Calculated properties

WC run on Rh-In compound Rh3In4 (Cmmm, orthorhombic) finished: density of states within about 0.2 eV of the Fermi level = 0.490 states/eV per atom
AM05 run on La3Al4Ge2 (P-62m) finished: density of states within about 0.2 eV of the Fermi level = 0.362 states/eV per atom
PBEsol+SOC run on Gd2BiO2 (I4/mmm), +1% uniaxial strain along [001] finished: density of states within about 0.2 eV of the Fermi level = 0.154 states/eV per atom, largest spin moment on one atom = 6.724 μB, largest orbital moment on one atom, in size = 0.033 μB
DFT (PBEsol) run on yttrium silicide Y2Si3 (Fdd2, orthorhombic), fixed Sc2Si3 cell finished: density of states within about 0.2 eV of the Fermi level = 0.316 states/eV per atom
DFT (PBEsol) run on NbRh2Al (Fm-3m) finished: density of states within about 0.2 eV of the Fermi level = 1.254 states/eV per atom, mean Fermi velocity = 2.154 10⁵ m/s
r2SCAN+SOC run on indium sulfide In3S2 (R-3m, rhombohedral), fixed Sc3S2 cell finished: density of states within about 0.2 eV of the Fermi level = 0.296 states/eV per atom
WC run on Y-Cu-In compound YCu2In (Fm-3m, cubic), fixed HfCu2In cell finished: density of states within about 0.2 eV of the Fermi level = 0.309 states/eV per atom, mean Fermi velocity = 6.923 10⁵ m/s
DFT-LDA run on marcasite iron ditelluride (Pnnm, orthorhombic), at a pressure of 3 GPa finished: density of states within about 0.2 eV of the Fermi level = 0.115 states/eV per atom
HSE06 hybrid DFT run on lanthanum zirconium carbide LaZrC (Pmmn, orthorhombic) finished: density of states within about 0.2 eV of the Fermi level = 0.740 states/eV per atom
DFT-LDA run on PbSiGe2 (Pmm2, orthorhombic) finished: density of states within about 0.2 eV of the Fermi level = 0.073 states/eV per atom
HSE06 hybrid DFT run on Ti-W-Au compound Ti3WAu2 (P4/mmm, tetragonal) finished: density of states within about 0.2 eV of the Fermi level = 0.529 states/eV per atom, spin polarisation near the Fermi level = -7.98 %
SCAN run on Au-Cu compound Au2Cu (I4/mcm, tetragonal) (remark: doubtful) finished: density of states within about 0.2 eV of the Fermi level = 0.312 states/eV per atom